DFT results

r2SCAN+U predicts that SrCa7Mn7CrO21 (P1) has a calculated band gap of 0.0 eV.